compound, space group, case, method, result
rhombohedral Li2MgO3Ti, R3m, -, r²SCAN, net magnetic moment 0.00 μB/atom
LiSmS2, R-3m, -, a fit to the RPA's screening (on r2SCAN's bands), inverse range of the screening 1.24 Å⁻¹
tetragonal CaSe2Sn, I4_1/amd, -, r2SCAN+rVV10, formation energy -1.37 eV/atom
triclinic Hg5O2, P-1, "temperature: 600, doping: 20", scattering in proportion to the density of states in r2SCAN, "Seebeck coefficient with 10²⁰ electrons per cm³ at 600 K, with scattering in proportion to the density of states -46 μV/K; Seebeck coefficient with 10²⁰ holes per cm³ at 600 K, with scattering in proportion to the density of states -146 μV/K"
orthorhombic B4Ba2Ir2Rh3, Fmmm, -, r²SCAN, volume 15.2 Å³/atom
orthorhombic ordered W0.5Mo0.5S2, Pmm2, -, r2SCAN+D4, calculated Kane energy of the transition across the least direct gap 2.05 eV; calculated height of the onset of absorption above the band gap 0.48 eV
2H-LiNbSe2, P63/mmc, -, r²SCAN, net magnetic moment 0.00 μB/atom
monoclinic Ge3PbS4, Pm, -, "r2SCAN, averaged at 300 K", mean hole mass 0.64 mₑ